Relaxed structures from a DFT study of a Si vacancy near the interface of Si2N2O on Si(001)

They can include metastable forms and reference structures, such as a clean host or a free molecule. Learned potentials proposed many of the starting structures, and made any amorphous part.

A periodic cell (H8N50O25Si160, net moment 2 μB), relaxed in HSE06:
243
Lattice="11.5491 0 0 0 11.5491 0 -0.0578 0.2343 28.0609" pbc="T T T"
O 7.332 7.5 0.1
N 11.318 0.243 0.174
N 3.498 3.342 0.373
Si 9.502 3.928 0.734
Si 6.533 11.523 0.695
Si 1.368 0.349 0.907
Si 5.873 7.651 0.869
Si 1.351 7.775 0.909
Si 9.697 0.124 0.993
Si 5.087 3.711 0.959
Si 10.463 7.826 1.022
Si 2.072 4.034 1.146
Si 9.611 5.887 2.105
Si 5.943 9.668 2.113
Si 1.875 9.819 2.052
Si 5.794 1.847 2.17
Si 5.563 5.736 2.213
Si 9.524 2.087 2.272
Si 9.745 9.702 2.271
Si 1.653 2.108 2.427
Si 1.903 5.995 2.376
Si 3.87 9.784 3.401
Si 3.763 1.974 3.546
Si 7.627 5.84 3.467
Si 7.626 2.032 3.625
Si 11.46 5.804 3.623
Si 7.769 9.645 3.586
Si 0.078 9.77 3.638
Si 3.798 5.964 3.715
Si 11.353 2.081 3.776
Si 3.806 0.076 4.908
Si 7.685 0.063 4.924
Si 7.658 3.982 4.94
Si 7.66 7.729 4.933
Si 11.507 7.792 4.947
Si 11.503 0.103 5.031
Si 3.753 3.954 4.951
Si 3.821 7.923 4.952
Si 11.453 3.989 5.091
Si 1.908 0.124 6.324
Si 5.743 0.079 6.268
Si 9.568 0.082 6.345
Si 5.707 3.954 6.262
Si 1.876 7.829 6.333
Si 5.738 7.818 6.312
Si 9.577 7.773 6.328
Si 1.838 4.029 6.411
Si 9.534 3.992 6.394
Si 5.746 2.024 7.621
Si 5.654 5.85 7.636
Si 9.571 2.028 7.684
Si 1.905 2.055 7.678
Si 1.881 9.746 7.691
Si 5.751 9.737 7.673
Si 9.561 9.708 7.695
Si 9.544 5.898 7.774
Si 1.75 5.99 7.842
Si 3.838 2.041 9.009
Si 7.645 2.005 9.023
Si 11.52 2.088 9.009
Si 3.763 5.838 9.044
Si 7.562 5.821 9.018
Si 3.826 9.73 9.035
Si 11.503 9.8 9.015
Si 7.65 9.713 9.061
Si 11.304 6.087 9.375
Si 7.71 7.734 10.339
Si 3.873 7.766 10.34
Si 3.847 0.138 10.374
Si 7.669 0.109 10.409
Si -0.01 0.166 10.367
Si 3.801 3.914 10.436
Si 7.648 3.893 10.421
Si 11.505 3.966 10.452
Si 9.874 7.512 11.3
Si 1.923 0.163 11.722
Si 1.995 7.724 11.709
Si 5.784 7.713 11.708
Si 9.633 11.6 11.717
Si 5.742 0.118 11.776
Si 9.592 3.815 11.793
Si 1.884 3.891 11.834
Si 5.728 3.867 11.799
Si 9.768 9.486 12.748
Si 1.933 9.72 12.923
Si 9.631 5.833 12.982
Si 5.748 9.657 12.977
Si 5.772 5.804 13.11
Si 1.954 5.857 13.127
Si 9.66 1.908 13.194
Si 1.9 1.98 13.269
Si 5.732 1.992 13.261
Si 7.784 9.451 14.09
Si 0.027 9.779 14.236
Si 3.812 9.665 14.315
Si 7.729 5.761 14.417
Si 11.512 5.969 14.372
Si 7.744 1.893 14.535
Si 3.885 5.778 14.514
Si -0.022 2.01 14.692
Si 3.804 1.963 14.709
Si 7.73 11.279 15.522
Si 7.639 7.721 15.691
Si 3.794 7.782 15.711
Si -0.001 7.973 15.653
Si 0.014 4.17 15.839
Si 7.848 3.874 15.874
Si 3.831 11.406 15.894
Si 11.463 11.449 15.913
Si 3.828 3.979 16.082
Si 5.902 10.642 16.848
Si 9.576 8.201 16.897
Si 5.684 8.141 17.028
Si 1.871 7.847 17.077
Si 9.396 11.087 17.148
Si 5.92 3.652 17.21
Si 1.857 11.075 17.244
Si 9.749 4.41 17.305
Si 1.815 4.626 17.32
O 9.298 0.969 17.986
N 1.703 6.287 18.022
N 1.924 9.425 17.976
N 9.124 9.567 18.037
N 6.111 2.169 18.234
H 10.069 3.332 18.262
O 5.36 7.231 18.398
O 1.511 3.481 18.475
Si 9.79 6.572 18.458
N 1.961 0.64 18.587
N 6.32 4.663 18.614
Si 6.189 0.47 18.689
N 8.283 7.147 19.085
Si 1.747 2.187 19.412
Si 5.521 5.954 19.409
Si 8.866 1.433 19.468
Si 6.655 3.23 19.488
Si 8.321 8.841 19.467
N 11.039 7.036 19.637
N 4.883 11.192 19.559
Si 3.343 0.327 19.688
Si 1.133 6.543 19.676
Si 1.681 9.441 19.68
N 7.511 0.461 19.86
N 8.258 2.992 19.944
H 7.923 6.668 19.903
O 6.838 9.379 19.923
N 3.388 2.033 19.958
N 4.127 5.116 19.991
O 0.108 9.643 20.033
N 2.124 7.895 20.333
O 10.139 1.152 20.428
N 2.557 10.615 20.6
Si 4.132 3.398 20.652
Si 10.865 8.392 20.715
Si 5.53 10.007 20.732
O 5.722 3.091 20.825
N 1.359 5.298 20.774
O 6.276 6.463 20.818
N 0.822 2.475 20.926
N 9.249 8.794 20.931
Si 3.016 5.46 21.236
N 4.744 8.586 21.421
Si 7.497 0.333 21.578
Si 10.858 2.051 21.576
Si 8.448 3.25 21.656
O 10.057 3.478 21.763
Si 1.354 3.887 21.782
Si 3.093 8.124 21.796
N 3.072 3.865 21.869
N 6.023 11.143 21.974
H 7.712 4.429 22.093
Si 5.917 7.442 22.095
O -0.027 8.175 22.186
Si 2.435 10.772 22.275
N 8.707 10.974 22.338
N 8.047 1.764 22.47
N 3.078 6.575 22.503
Si 8.693 9.29 22.472
N 7.181 8.464 22.731
O 3.619 11.715 22.748
O 1.091 11.433 22.826
N 2.593 9.247 22.976
Si 5.142 0.324 23.226
N 10.757 1.411 23.199
Si 9.14 0.716 23.398
N 5.167 2.035 23.393
H 6.04 2.541 23.413
N 0.802 4.259 23.428
N 5.388 6.391 23.468
H 6.804 8.79 23.619
Si 11.094 8.072 23.745
Si 0.815 1.083 23.883
O 7.946 6.046 23.88
N 9.736 9.133 23.911
N 2.192 2.134 23.963
Si 3.779 5.976 23.988
N 10.524 6.5 23.955
Si 3.864 2.609 24.302
N 3.488 4.32 24.439
Si 11.313 5.099 24.418
Si 6.525 5.983 24.626
Si 2.19 9.35 24.631
Si 1.883 3.69 24.676
Si 9.206 5.944 24.843
N 0.876 8.211 24.84
N 5.421 11.367 24.828
H 1.761 10.686 24.922
N 8.531 11.585 24.906
N 9.875 4.359 25.032
H 5.212 10.428 25.139
O 6.533 4.5 25.274
Si 9.209 10.049 25.277
O 0.556 0.71 25.444
N 3.207 6.799 25.403
O 3.438 9.306 25.738
O 6.435 7.147 25.767
N 0.691 5.518 25.857
Si 1.511 6.982 25.868
N 4.12 2.085 25.974
Si 5.421 0.996 26.074
N 6.867 1.974 26.146
O 8.088 9.204 26.109
N 9.794 1.751 26.334
N 1.631 3.24 26.343
O 8.903 6.694 26.253
O 10.407 10.501 26.288
Si 8.258 0.996 26.375
Si 10.973 0.486 26.545
Si 9.764 3.444 26.462
Si 6.878 3.635 26.626
Si 7.695 7.725 26.608
Si 3.536 7.955 26.651
Si 2.939 2.442 27.156
Si 0.8 4.423 27.257
N 8.377 3.892 27.383
N 1.975 7.671 27.39
O 5.447 11.704 27.479
O 5.8 4.221 27.634
N 10.79 4.002 27.707
O 4.694 8.032 27.74
H 9.989 8.196 27.676
O 2.399 1.03 27.813
N 8.133 0.32 28.021

A periodic cell (H8N50O25Si160, charge -1, net moment 1 μB), relaxed in HSE06:
243
Lattice="11.5491 0 0 0 11.5491 0 -0.0578 0.2343 28.0609" pbc="T T T"
O 7.333 7.505 0.096
N 11.329 0.245 0.172
N 3.509 3.346 0.374
Si 9.513 3.93 0.744
Si 6.546 11.532 0.704
Si 1.379 0.352 0.914
Si 5.878 7.658 0.874
Si 1.36 7.778 0.916
Si 9.709 0.127 0.998
Si 5.099 3.716 0.966
Si 10.473 7.828 1.029
Si 2.082 4.037 1.152
Si 9.628 5.889 2.117
Si 5.959 9.676 2.12
Si 1.889 9.824 2.059
Si 5.821 1.859 2.182
Si 5.58 5.742 2.22
Si 9.542 2.09 2.281
Si 9.761 9.707 2.279
Si 1.665 2.112 2.436
Si 1.916 5.999 2.382
Si 3.887 9.793 3.406
Si 3.783 1.983 3.548
Si 7.646 5.848 3.481
Si 7.654 2.051 3.647
Si 11.476 5.811 3.639
Si 7.789 9.651 3.599
Si 0.093 9.774 3.649
Si 3.814 5.971 3.72
Si 11.367 2.092 3.792
Si 3.819 0.087 4.913
Si 7.703 0.073 4.937
Si 11.514 0.11 5.042
Si 3.779 3.958 4.953
Si 7.707 4.004 4.973
Si 7.695 7.735 4.951
Si 11.531 7.799 4.966
Si 3.844 7.932 4.955
Si 11.474 4.001 5.113
Si 1.921 0.135 6.333
Si 5.755 0.082 6.274
Si 5.736 3.956 6.261
Si 1.91 7.818 6.342
Si 5.763 7.818 6.314
Si 9.582 0.101 6.368
Si 1.873 4.047 6.416
Si 9.609 7.77 6.362
Si 9.581 4.065 6.46
Si 5.756 2.028 7.625
Si 5.714 5.846 7.636
Si 1.912 2.072 7.683
Si 9.587 2.061 7.694
Si 1.901 9.749 7.686
Si 5.76 9.738 7.676
Si 9.57 9.716 7.711
Si 1.784 5.986 7.86
Si 9.686 5.964 7.903
Si 3.844 2.037 9.013
Si 7.654 2.016 9.028
Si 11.528 2.153 9.026
Si 3.817 5.834 9.02
Si 7.62 5.84 9.021
Si 3.836 9.71 9.041
Si 11.525 9.828 9.009
Si 7.648 9.71 9.074
Si 11.478 6.321 9.621
Si 3.836 0.125 10.369
Si 7.662 0.114 10.408
Si -0.014 0.202 10.359
Si 3.806 3.915 10.429
Si 7.658 3.908 10.422
Si 3.833 7.741 10.353
Si 7.637 7.74 10.372
Si -0.021 4.05 10.47
Si 9.772 7.515 11.32
Si 1.759 7.575 11.407
Si 1.908 0.108 11.719
Si 5.722 7.712 11.713
Si 9.626 11.597 11.714
Si 5.729 0.111 11.772
Si 9.599 3.838 11.794
Si 1.891 3.861 11.845
Si 5.729 3.868 11.794
Si 9.715 9.477 12.75
Si 1.859 9.572 12.782
Si 9.576 5.846 13
Si 5.708 9.652 12.981
Si 5.748 5.801 13.112
Si 1.932 5.872 13.061
Si 9.652 1.913 13.179
Si 1.893 1.938 13.257
Si 5.721 1.989 13.251
Si 7.745 9.459 14.094
Si 3.724 9.621 14.245
Si 0.013 9.752 14.189
Si 11.499 5.962 14.34
Si 7.694 5.752 14.435
Si 7.734 1.892 14.524
Si 3.841 5.774 14.485
Si 3.788 1.944 14.697
Si -0.03 1.996 14.678
Si 7.699 11.282 15.523
Si -0.019 7.962 15.631
Si 7.614 7.721 15.691
Si 3.772 7.773 15.692
Si 0.002 4.166 15.816
Si 3.784 11.369 15.843
Si 7.826 3.864 15.874
Si 11.448 11.424 15.88
Si 3.804 3.972 16.059
Si 5.86 10.639 16.826
Si 9.561 8.194 16.884
Si 5.659 8.14 17.015
Si 1.852 7.839 17.06
Si 9.38 11.076 17.13
Si 5.897 3.643 17.196
Si 1.835 11.065 17.227
Si 9.739 4.402 17.291
Si 1.797 4.617 17.303
O 9.298 0.958 17.979
N 1.687 6.278 18.014
N 1.908 9.416 17.969
N 9.112 9.56 18.033
N 6.088 2.161 18.23
H 10.063 3.33 18.256
Si 9.777 6.565 18.445
O 5.339 7.229 18.393
O 1.494 3.476 18.47
N 1.949 0.633 18.575
N 6.3 4.655 18.607
Si 6.167 0.46 18.674
N 8.273 7.137 19.087
Si 1.733 2.181 19.398
Si 5.506 5.95 19.398
Si 8.854 1.425 19.454
Si 6.637 3.223 19.477
Si 8.312 8.833 19.458
N 11.029 7.03 19.631
N 4.869 11.187 19.561
Si 3.328 0.321 19.677
Si 1.122 6.535 19.665
Si 1.671 9.434 19.671
N 7.497 0.452 19.847
N 8.242 2.983 19.933
H 7.921 6.659 19.908
O 6.829 9.372 19.924
N 3.372 2.027 19.952
N 4.113 5.112 19.987
O 0.1 9.638 20.034
N 2.116 7.888 20.328
O 10.123 1.149 20.424
Si 4.118 3.393 20.643
N 2.544 10.61 20.595
Si 10.856 8.384 20.707
Si 5.52 10.004 20.727
O 5.708 3.086 20.819
N 1.348 5.296 20.774
O 6.26 6.458 20.812
N 0.81 2.471 20.92
N 9.24 8.79 20.926
Si 3.005 5.456 21.232
N 4.735 8.584 21.421
Si 7.489 0.327 21.566
Si 10.846 2.049 21.567
Si 8.434 3.243 21.642
O 10.043 3.474 21.755
Si 1.344 3.882 21.776
Si 3.084 8.119 21.789
N 3.062 3.859 21.864
N 6.017 11.137 21.972
H 7.699 4.422 22.082
Si 5.91 7.438 22.088
O -0.035 8.167 22.181
Si 2.428 10.767 22.27
N 8.698 10.97 22.334
N 8.037 1.759 22.461
N 3.074 6.57 22.501
Si 8.688 9.286 22.465
N 7.178 8.455 22.728
O 1.087 11.432 22.822
O 3.614 11.701 22.755
N 2.581 9.241 22.97
Si 5.138 0.319 23.225
N 10.75 1.409 23.192
Si 9.132 0.714 23.392
N 5.16 2.03 23.387
H 6.033 2.537 23.397
N 0.797 4.254 23.427
N 5.386 6.388 23.466
H 6.808 8.768 23.624
Si 11.091 8.07 23.742
Si 0.81 1.083 23.878
O 7.947 6.043 23.877
N 9.734 9.133 23.907
N 2.19 2.132 23.962
Si 3.777 5.975 23.985
N 10.524 6.498 23.956
Si 3.862 2.606 24.301
N 3.487 4.318 24.434
Si 11.314 5.097 24.421
Si 6.526 5.985 24.624
Si 2.188 9.346 24.627
Si 1.881 3.688 24.676
Si 9.205 5.941 24.843
N 0.874 8.207 24.838
N 5.425 11.37 24.83
H 1.759 10.682 24.917
N 8.532 11.588 24.904
N 9.876 4.359 25.036
H 5.221 10.431 25.144
O 6.538 4.505 25.278
Si 9.212 10.052 25.273
O 0.556 0.71 25.438
N 3.209 6.798 25.401
O 3.44 9.304 25.732
O 6.438 7.154 25.759
N 0.695 5.516 25.856
Si 1.513 6.982 25.869
N 4.125 2.087 25.972
Si 5.429 1.001 26.076
N 6.875 1.979 26.143
O 8.09 9.207 26.104
N 9.801 1.753 26.331
N 1.638 3.241 26.344
O 8.902 6.695 26.25
O 10.411 10.504 26.283
Si 8.265 0.999 26.377
Si 10.979 0.488 26.547
Si 9.769 3.445 26.468
Si 6.886 3.638 26.63
Si 7.697 7.729 26.606
Si 3.539 7.956 26.651
Si 2.948 2.447 27.161
Si 0.809 4.424 27.263
N 8.384 3.894 27.389
N 1.978 7.673 27.389
O 5.459 11.715 27.485
O 5.804 4.224 27.634
N 10.797 4.004 27.709
O 4.698 8.036 27.738
H 9.998 8.195 27.681
O 2.407 1.035 27.814
N 8.146 0.325 28.021

A periodic cell (H8N50O25Si160, charge -2), relaxed in HSE06:
243
Lattice="11.5491 0 0 0 11.5491 0 -0.0578 0.2343 28.0609" pbc="T T T"
O 7.33 7.509 0.092
N 11.33 0.252 0.171
N 3.51 3.356 0.369
Si 9.513 3.937 0.75
Si 6.546 11.541 0.71
Si 1.38 0.358 0.919
Si 5.875 7.665 0.878
Si 1.359 7.785 0.92
Si 9.709 0.134 1.004
Si 5.1 3.725 0.966
Si 10.472 7.835 1.033
Si 2.084 4.044 1.154
Si 9.629 5.896 2.123
Si 5.959 9.685 2.122
Si 1.889 9.832 2.064
Si 5.825 1.873 2.183
Si 5.579 5.75 2.224
Si 9.543 2.099 2.285
Si 9.761 9.714 2.284
Si 1.666 2.12 2.44
Si 1.916 6.006 2.386
Si 3.889 9.804 3.41
Si 7.647 5.861 3.489
Si 3.788 1.994 3.552
Si 11.477 5.826 3.647
Si 7.787 9.663 3.603
Si 7.655 2.065 3.653
Si 3.814 5.983 3.726
Si 0.093 9.786 3.658
Si 11.368 2.107 3.797
Si 3.813 0.099 4.917
Si 7.707 0.087 4.941
Si 11.513 0.127 5.046
Si 3.777 3.97 4.96
Si 7.717 4.019 4.985
Si 7.704 7.748 4.961
Si 11.534 7.811 4.98
Si 3.84 7.946 4.961
Si 11.475 4.015 5.122
Si 1.919 0.136 6.34
Si 5.755 0.086 6.274
Si 5.739 3.964 6.265
Si 5.765 7.828 6.314
Si 9.58 0.107 6.373
Si 1.873 4.067 6.429
Si 9.612 7.808 6.381
Si 1.913 7.853 6.359
Si 9.591 4.094 6.483
Si 5.755 2.032 7.628
Si 5.724 5.855 7.64
Si 1.901 2.081 7.68
Si 9.595 2.074 7.692
Si 5.759 9.744 7.683
Si 1.822 9.779 7.717
Si 9.643 9.752 7.74
Si 1.78 6.013 7.869
Si 9.714 6.004 7.93
Si 3.837 2.035 9.009
Si 7.659 2.018 9.025
Si 11.526 2.131 9.043
Si 3.82 5.834 9.012
Si 7.635 5.849 9.021
Si 3.806 9.713 9.014
Si 7.675 9.715 9.049
Si 11.525 9.565 9.173
Si 11.504 6.408 9.704
Si -0.019 0.119 10.28
Si 3.818 7.747 10.338
Si 3.825 0.116 10.362
Si 7.665 0.108 10.402
Si 3.799 3.914 10.425
Si 7.664 3.91 10.419
Si -0.02 4.066 10.442
Si 7.649 7.752 10.367
Si 9.785 7.51 11.336
Si 1.734 7.548 11.392
Si 5.717 7.715 11.697
Si 1.877 11.644 11.686
Si 9.646 11.59 11.686
Si 5.725 0.107 11.758
Si 1.877 3.846 11.835
Si 9.61 3.834 11.787
Si 5.728 3.868 11.783
Si 9.708 9.477 12.742
Si 1.837 9.561 12.756
Si 9.559 5.837 13.002
Si 5.701 9.65 12.972
Si 5.742 5.801 13.103
Si 1.929 5.854 13.056
Si 1.885 1.919 13.238
Si 9.65 1.901 13.16
Si 5.718 1.984 13.239
Si 7.739 9.454 14.085
Si 3.708 9.607 14.225
Si 0.004 9.747 14.182
Si 11.49 5.951 14.333
Si 7.684 5.74 14.434
Si 7.733 1.882 14.509
Si 3.835 5.765 14.478
Si 3.779 1.933 14.681
Si 11.514 1.989 14.665
Si 7.691 11.276 15.517
Si -0.025 7.955 15.623
Si 7.606 7.714 15.683
Si 3.765 7.765 15.683
Si -0.004 4.158 15.81
Si 3.774 11.359 15.827
Si 7.817 3.851 15.869
Si 11.443 11.42 15.873
Si 3.798 3.961 16.05
Si 5.851 10.634 16.817
Si 9.555 8.189 16.877
Si 5.652 8.136 17.006
Si 1.845 7.834 17.051
Si 9.374 11.07 17.122
Si 5.89 3.634 17.188
Si 1.829 11.061 17.218
Si 9.733 4.395 17.284
Si 1.791 4.61 17.294
O 9.292 0.953 17.976
N 1.683 6.272 18.011
N 1.904 9.412 17.966
N 9.107 9.555 18.031
N 6.079 2.153 18.231
H 10.054 3.332 18.261
Si 9.771 6.561 18.438
O 5.334 7.227 18.391
O 1.493 3.476 18.472
N 1.947 0.63 18.571
N 6.291 4.649 18.603
Si 6.161 0.453 18.667
N 8.27 7.133 19.09
Si 8.847 1.421 19.449
Si 1.73 2.178 19.394
Si 5.501 5.947 19.391
Si 6.628 3.218 19.472
Si 8.308 8.83 19.453
N 11.024 7.027 19.628
N 4.865 11.183 19.562
Si 3.323 0.317 19.673
Si 1.117 6.531 19.657
Si 1.668 9.43 19.665
N 7.492 0.447 19.845
N 8.233 2.978 19.931
H 7.922 6.655 19.913
O 6.826 9.368 19.929
N 3.367 2.022 19.954
N 4.108 5.11 19.986
O 0.098 9.636 20.034
N 2.112 7.885 20.325
O 10.116 1.148 20.422
Si 4.112 3.391 20.64
N 2.54 10.607 20.593
Si 10.852 8.38 20.703
Si 5.516 10.002 20.726
O 5.702 3.085 20.818
N 1.341 5.296 20.773
O 6.252 6.455 20.81
N 0.805 2.47 20.918
N 9.238 8.789 20.924
Si 2.999 5.454 21.229
N 4.731 8.583 21.421
Si 7.484 0.325 21.563
Si 10.84 2.047 21.563
Si 8.427 3.24 21.637
O 10.036 3.473 21.751
Si 1.339 3.881 21.773
Si 3.079 8.117 21.786
N 3.056 3.858 21.862
N 6.012 11.136 21.973
H 7.693 4.42 22.078
Si 5.906 7.437 22.084
O -0.04 8.165 22.179
Si 2.423 10.765 22.267
N 8.694 10.97 22.333
N 8.031 1.758 22.459
N 3.07 6.569 22.499
Si 8.685 9.286 22.462
N 7.176 8.452 22.725
O 1.083 11.434 22.819
O 3.61 11.695 22.759
N 2.575 9.239 22.967
Si 5.135 0.319 23.226
N 10.745 1.409 23.189
Si 9.126 0.714 23.391
N 5.153 2.031 23.384
H 6.026 2.537 23.395
N 0.792 4.253 23.426
N 5.383 6.388 23.464
H 6.81 8.757 23.626
Si 11.088 8.07 23.74
Si 0.806 1.085 23.876
O 7.945 6.043 23.873
N 9.732 9.135 23.904
N 2.186 2.133 23.96
Si 3.774 5.976 23.984
N 10.521 6.499 23.954
Si 3.858 2.606 24.302
N 3.483 4.319 24.432
Si 11.312 5.099 24.421
Si 6.525 5.986 24.621
Si 2.185 9.345 24.625
Si 1.877 3.689 24.676
Si 9.202 5.942 24.841
N 0.87 8.208 24.836
N 5.424 11.375 24.831
H 1.754 10.682 24.912
N 8.528 11.591 24.903
N 9.873 4.361 25.035
H 5.225 10.436 25.146
O 6.538 4.507 25.275
Si 9.21 10.056 25.272
O 0.553 0.71 25.435
N 3.207 6.801 25.398
O 3.437 9.306 25.727
O 6.438 7.159 25.752
N 0.695 5.517 25.853
Si 1.512 6.984 25.87
N 4.122 2.09 25.971
Si 5.428 1.006 26.079
N 6.874 1.984 26.14
O 8.088 9.209 26.1
O 8.899 6.698 26.246
N 9.8 1.758 26.326
N 1.636 3.243 26.343
O 10.41 10.508 26.279
Si 8.264 1.004 26.38
Si 10.978 0.492 26.549
Si 9.767 3.449 26.471
Si 6.885 3.643 26.631
Si 7.695 7.732 26.606
Si 3.536 7.959 26.652
Si 2.947 2.453 27.164
Si 0.809 4.427 27.266
N 8.382 3.898 27.389
N 1.976 7.677 27.387
O 5.46 11.722 27.485
O 5.801 4.233 27.627
N 10.795 4.01 27.707
O 4.699 8.041 27.733
H 9.995 8.201 27.684
O 2.406 1.04 27.814
N 8.146 0.332 28.02

A periodic cell (H8N50O25Si160, charge -3, net moment 1 μB), relaxed in HSE06:
243
Lattice="11.5491 0 0 0 11.5491 0 -0.0578 0.2343 28.0609" pbc="T T T"
O 7.33 7.508 0.094
N 11.332 0.245 0.17
N 3.51 3.347 0.37
Si 6.552 11.528 0.706
Si 9.515 3.927 0.758
Si 1.383 0.348 0.922
Si 5.874 7.659 0.886
Si 1.357 7.777 0.928
Si 9.711 0.123 1.005
Si 5.103 3.71 0.97
Si 10.471 7.826 1.038
Si 2.086 4.033 1.163
Si 9.627 5.886 2.128
Si 5.958 9.68 2.123
Si 1.89 9.823 2.067
Si 5.821 1.839 2.164
Si 5.578 5.738 2.223
Si 9.54 2.085 2.288
Si 9.759 9.705 2.288
Si 1.668 2.105 2.444
Si 1.916 5.995 2.392
Si 3.89 9.791 3.413
Si 3.8 1.972 3.537
Si 7.643 5.846 3.49
Si 7.641 2.043 3.642
Si 7.783 9.651 3.607
Si 11.476 5.812 3.651
Si 3.817 5.966 3.73
Si 0.092 9.775 3.66
Si 11.367 2.094 3.798
Si 3.81 0.087 4.921
Si 7.705 0.074 4.946
Si 3.784 3.937 4.942
Si 7.705 3.993 4.973
Si 7.699 7.735 4.963
Si 11.532 7.801 4.982
Si 3.838 7.932 4.962
Si 11.512 0.114 5.05
Si 11.476 3.999 5.125
Si 5.752 0.079 6.28
Si 5.734 3.961 6.268
Si 5.76 7.817 6.32
Si 1.915 0.119 6.351
Si 9.581 0.089 6.382
Si 1.897 4.046 6.403
Si 1.914 7.824 6.357
Si 9.607 7.784 6.379
Si 9.573 4.073 6.465
Si 5.753 2.029 7.632
Si 1.896 2.073 7.679
Si 9.599 2.063 7.694
Si 5.712 5.851 7.657
Si 5.755 9.735 7.69
Si 9.643 9.728 7.745
Si 1.818 9.751 7.72
Si 1.754 5.966 7.834
Si 9.72 5.965 7.903
Si 3.831 2.039 9.011
Si 7.661 2.019 9.028
Si 3.788 5.843 9.007
Si 7.644 5.854 9.013
Si 3.8 9.704 9.021
Si 11.526 2.13 9.058
Si 7.674 9.707 9.056
Si 11.524 9.519 9.185
Si 11.493 6.468 9.641
Si -0.016 0.102 10.276
Si 3.821 0.118 10.362
Si 7.668 0.108 10.403
Si 3.791 3.926 10.423
Si 7.667 3.921 10.416
Si 11.526 4.102 10.406
Si 3.783 7.747 10.357
Si 7.664 7.749 10.382
Si 9.813 7.544 11.349
Si 1.692 7.609 11.426
Si 1.877 0.109 11.695
Si 5.708 7.723 11.685
Si 9.649 11.599 11.689
Si 5.725 0.113 11.757
Si 1.863 3.883 11.824
Si 5.726 3.88 11.778
Si 9.62 3.861 11.776
Si 9.702 9.494 12.761
Si 1.865 9.591 12.796
Si 9.559 5.863 13.001
Si 5.701 9.656 12.973
Si 5.739 5.815 13.101
Si 1.93 5.892 13.053
Si 1.884 1.95 13.229
Si 9.653 1.925 13.15
Si 5.718 1.997 13.234
Si 7.737 9.475 14.094
Si 0.009 9.769 14.192
Si 11.491 5.966 14.332
Si 3.723 9.641 14.251
Si 7.683 5.755 14.435
Si 7.736 1.899 14.503
Si 3.833 5.779 14.48
Si 3.779 1.953 14.679
Si 11.515 2.005 14.662
Si 7.69 11.297 15.523
Si -0.023 7.969 15.624
Si 7.605 7.728 15.686
Si 3.77 7.78 15.687
Si -0.001 4.171 15.81
Si 3.786 11.389 15.847
Si 7.814 3.866 15.868
Si 11.444 11.439 15.88
Si 3.805 3.978 16.053
Si 5.857 10.65 16.828
Si 9.556 8.204 16.876
Si 1.848 7.845 17.05
Si 5.654 8.149 17.013
Si 9.376 11.085 17.124
Si 5.893 3.642 17.192
Si 1.832 11.076 17.221
Si 9.733 4.406 17.28
Si 1.795 4.618 17.292
O 9.293 0.966 17.985
N 1.687 6.28 18.015
N 1.906 9.424 17.971
N 9.108 9.569 18.038
N 6.083 2.162 18.243
H 10.048 3.349 18.267
Si 9.771 6.571 18.432
O 5.338 7.239 18.402
O 1.497 3.486 18.479
N 1.946 0.639 18.584
N 6.297 4.658 18.611
Si 6.165 0.461 18.674
N 8.273 7.141 19.094
Si 1.734 2.187 19.398
Si 5.506 5.956 19.395
Si 8.848 1.43 19.456
Si 6.631 3.228 19.48
Si 8.311 8.839 19.454
N 11.026 7.034 19.629
N 4.867 11.194 19.575
Si 3.325 0.325 19.679
Si 1.119 6.538 19.656
Si 1.671 9.437 19.667
N 7.496 0.455 19.855
N 8.235 2.987 19.943
H 7.929 6.664 19.918
O 6.83 9.375 19.939
N 3.369 2.031 19.962
N 4.112 5.119 19.992
O 0.101 9.642 20.044
N 2.115 7.891 20.329
O 10.117 1.157 20.431
Si 4.116 3.401 20.644
N 2.543 10.612 20.598
Si 10.855 8.383 20.705
Si 5.519 10.01 20.731
O 5.705 3.096 20.827
N 1.343 5.304 20.778
O 6.256 6.461 20.817
N 0.807 2.478 20.924
N 9.241 8.793 20.927
Si 3.001 5.463 21.231
N 4.734 8.59 21.429
Si 7.489 0.329 21.57
Si 10.844 2.055 21.57
Si 8.429 3.244 21.648
O 10.037 3.479 21.763
Si 1.342 3.889 21.777
Si 3.081 8.123 21.789
N 3.058 3.868 21.866
N 6.018 11.139 21.979
H 7.695 4.421 22.094
Si 5.908 7.442 22.09
O -0.038 8.163 22.181
Si 2.426 10.769 22.27
N 8.7 10.972 22.336
N 8.034 1.76 22.469
N 3.074 6.575 22.503
Si 8.689 9.288 22.464
N 7.18 8.454 22.732
O 1.087 11.437 22.825
O 3.613 11.701 22.758
N 2.576 9.243 22.972
Si 5.137 0.322 23.227
N 10.749 1.412 23.194
Si 9.131 0.715 23.397
N 5.155 2.034 23.387
H 6.029 2.538 23.405
N 0.796 4.256 23.43
N 5.386 6.389 23.467
H 6.821 8.752 23.638
Si 11.09 8.068 23.742
Si 0.809 1.089 23.881
O 7.947 6.042 23.875
N 9.735 9.134 23.905
N 2.189 2.137 23.963
Si 3.776 5.978 23.987
N 10.522 6.497 23.958
Si 3.86 2.607 24.309
N 3.486 4.321 24.437
Si 11.313 5.098 24.427
Si 6.527 5.984 24.625
Si 2.183 9.343 24.63
Si 1.879 3.693 24.683
Si 9.203 5.939 24.844
N 0.872 8.202 24.837
N 5.425 11.374 24.828
H 1.746 10.677 24.919
N 8.531 11.587 24.904
N 9.875 4.359 25.037
H 5.235 10.433 25.142
O 6.542 4.504 25.275
Si 9.213 10.054 25.273
O 0.557 0.711 25.439
N 3.209 6.802 25.4
O 3.435 9.305 25.732
O 6.441 7.157 25.755
N 0.7 5.511 25.856
Si 1.514 6.98 25.874
N 4.124 2.084 25.974
Si 5.431 1 26.081
N 6.876 1.98 26.139
O 8.091 9.204 26.098
O 8.9 6.695 26.249
N 9.804 1.755 26.321
N 1.638 3.239 26.346
O 10.418 10.504 26.273
Si 8.268 1 26.382
Si 9.768 3.446 26.474
Si 10.981 0.49 26.552
Si 6.886 3.638 26.635
Si 7.697 7.73 26.611
Si 3.536 7.958 26.658
Si 2.948 2.446 27.17
Si 0.811 4.42 27.275
N 8.383 3.893 27.39
N 1.976 7.673 27.39
O 5.469 11.701 27.473
O 5.796 4.224 27.624
N 10.796 4.006 27.708
O 4.703 8.038 27.732
H 9.999 8.194 27.687
O 2.405 1.031 27.809
N 8.154 0.319 28.011
